Simulation summary

At the LAK on r2SCAN geometries level, an In atom (bonded to 5 O; 3.10 Å from the defect) at interstitial H (charge +1; as a hydroxyl; nearest metals Zn at 2.5 Å, Zn at 2.5 Å, In at 2.8 Å, In at 2.9 Å and In at 3.1 Å) in In-Zn-O in the amorphous phase (In:Zn at. ratio 1:1) (remark: such values missed their lab check, which had only other elements; a learned potential made the glass) shows a ¹¹⁵In quadrupole coupling C_Q (eQV_zz/h) of 240 MHz.

According to B2GP-PLYP-D3(BJ)//ωB97X-D3(BJ), CF<sub>3</sub>CF=CHF → CF<sub>3</sub>CFCF + H (gas phase) (parent molecule: (Z)-1,2,3,3,3-pentafluoropropene) (remark: not checked against measurements) has an energy required to break the bond at T = 0 K of 4.92 eV.

According to r2SCAN+rVV10, P21/c HfO<sub>2</sub> with 12.5% of the cations replaced by Y and 12.5% by Ta (stress-free, one quasi-random Hf24Y4Ta4O64 cell) (remark: not checked against measurements) has an energy relative to the polar o-phase (Pca2_1) of -24.8 meV per formula unit.

At the r2SCAN-D4//PBE0-D3(BJ) level, the gas-phase reaction SiF3CH3 → CH3 + SiF3 shows an enthalpy of reaction at 298 K of 398.3 kJ/mol.

According to PBEsol on rescaled r2SCAN geometries, an unsupported (112) film with a thickness of 1.13 nm, made of niobium arsenide (NbAs) in I4<sub>1</sub>md, No. 109 (10 atomic layers, unlike faces with the top one Nb-terminated) (remark: functionals differ widely on its moments) has a largest local magnetic moment on any atom of 0.14 μ_B, a minimum local magnetic moment (negative if antiparallel to the largest) of -0.02 μ_B and a signed sum of atomic magnetic moments in the 20-atom cell of 0.24 μ_B.

At the DFT-r2SCAN level, Ti at the Σ3 (111)[1-10] symmetric tilt grain boundary in bcc W (one solute atom per 0.70 nm²) (remark: only its sign was checked against measurements) shows a Rice-Wang embrittlement energy per solute atom, signed negative for embrittlers and positive for cohesion enhancers, solute at its lowest-energy site on either fracture surface of -0.55 eV and a segregation-induced change in ideal work of fracture per unit area, solute at its most stable site on either fracture surface of -0.13 J m-2.

According to scalar-relativistic r2SCAN, an isolated pair of neutral S and Te atoms (lowest electronic state found) (remark: the basis may hold a barely bound electron too tightly) has an energy of the next electron configuration found above the lowest at 0.4 Å separation of 0.91 eV.

At the DFT-PBEsol level, the 8-formula-unit BaTiO<sub>3</sub> perovskite supercell with 5 Ca substituted for Ba (one quasi-random cell, stress-free, space group Pmm2) (remark: not checked against measurements) shows a lowest zone-center optical phonon frequency of the 40-atom cell without LO-TO splitting of 51 cm-1 and a highest zone-centre optical phonon frequency in the 40-atom cell without LO-TO splitting of 811 cm-1.

According to r2SCAN on r2SCAN+rVV10 geometries, reacted hexafluorobutadiene (inserted into a surface Ge-Si bond) on dimerized (100) surface of Si<sub>0.5</sub>Ge<sub>0.5</sub> with (2×1) periodicity and one hydrogen atom adsorbed on each dimer atom (coverage 0.82 per nm²) (remark: one random arrangement of the alloy; other products may be lower) has an adsorbate-induced vacuum level shift relative to the adsorbate-free surface of 0.56 eV.

At the DFT-HSE06 level, a threefold-coordinated C atom with one dangling bond and three Si neighbours, near the interface between SiO<sub>2</sub> and the polar (0001) and (000-1) faces of 4H-SiC (model no. 3) (1.0 Å into the 4H-SiC from interface 2, the C face, (000-1), of 4H-SiC against SiO2) (remark: one site in one model; this method failed its lab check) shows an E<sub>opt</sub>(0 → -1) above E<sub>V</sub> of 4H-SiC of 2.50 eV, a Franck-Condon relaxation energy in charge state -1 after the vertical transition from 0 of 0.61 eV, an E<sub>opt</sub>(-1 → 0) above E<sub>V</sub> of 4H-SiC of 1.26 eV, a Franck-Condon relaxation energy in charge state 0 after the vertical transition from -1 of 0.62 eV and a ΔQ between the relaxed geometries of charge states 0 and -1 of 1.4 amu^½ Å.

At the LDA on rescaled PBEsol geometries level, the (331) surface of Ir in Fm-3m (unreconstructed, vicinal to (111)) (remark: not checked against measurements) shows an E<sub>surf</sub> of 3.31 J m-2.

According to r2SCAN+rVV10, RuO4 adsorbed on a full inhibitor layer of butylphosphonic acid (bound by BuPO3H2 → PC4H10O3* + ½ H2; 5.6 per nm²) on bare TiN(100) (1.78 nm² cell) (remark: the adsorbed precursor is ionized, so this holds only at about one per cell) has a closest O···H contact, O of the molecule to H of an inhibitor of 2.27 Å, an elevation of the precursor's Ru above the highest non-hydrogen atom of the undisturbed layer of 2.2 Å and a q<sub>Bader</sub> of the adsorbed molecule of -0.48 e.